When a slab cut parallel to the (0001) plane of HfSi2 (thickness ≈ 11 Å, Nb substituted for the outermost Hf) is calculated with GGA-PBEsol, the work function is 4.04 eV.
We ran HISS on a (100)-oriented Gd2S3-type Sc2O3 surface (11.2 Å thick layer) and found that its electron affinity is 3.13 eV.
When a Sb-on-Mg substitution (SbMg) (4-fold site) in tetragonal Mg2TiO4 (space group P4_122) (substituted fraction x = 1/8) is calculated with HSE, the calculated widest gap near the Fermi level is 1.684 eV, the calculated gap between filled and empty levels is 1.594 eV, the net spin moment of the cell is 1 μB and the largest spin moment on one atom is 0.442 μB.
We ran r2SCAN+rVV10 on a P-on-S substitution (PS) (site 3 of 4) in trigonal PtSSe (space group P3m1) (doped with 25% phosphorus) and found that its lattice constant a is 3.659 Å, its lattice constant c is 20.02 Å, its mean distance from the doped site to its 3 nearest neighbours is 2.376 Å and its change in volume per atom is -3.472 %.
We ran r²SCAN on Rh substituting for Ag in delafossite AgAlO2 (space group R-3m) (1 in 7) and found that its net spin moment of the cell is 0.000 μB and its largest spin moment on one atom is 0.000 μB.
We ran HSE on cubic RuFeIrSi (space group F-43m) and found that its calculated band gap is 0.00 eV.
When tetragonal SrCa4Mg (space group P4/mmm) is calculated with r²SCAN, the calculated band gap is 0.00 eV.
When a (001)-oriented monoclinic Ba5Bi2O2 surface (space group C2/m) (15.5 Å thick layer) is calculated with HSE12, the calculated smallest direct gap is 1.520 eV.